Calculations on ferroelectric sodium nitrite (010) (5.5 Å film) with PBE yield an average nearest-neighbour interatomic distance of 1.536 Å, a z<sub>max</sub> − z<sub>min</sub> of the slab's atomic positions of 4.819 Å and a minimum interatomic distance of 1.244 Å. Calculations on the (001) surface of wolframite-type ScTaO4 [P2/c] (10.3 Å film) with PBE yield an average nearest-neighbour interatomic distance of 1.942 Å, a z<sub>max</sub> − z<sub>min</sub> of the slab's atomic positions of 9.413 Å and a minimum interatomic distance of 1.849 Å.